Simulation summary

Crystal, Theory, Result
C49-TiSi2/Si(110) interface, DFT-r2SCAN, interfacial energy σ 1.40 J/m2
ZrS2/Mo0.25W0.75S2 van der Waals heterostructure, r2SCAN+rVV10, binding energy between the layers 15.9 meV/Å^2; van der Waals gap 3.31 Å; interface dipole potential step 0.0702 eV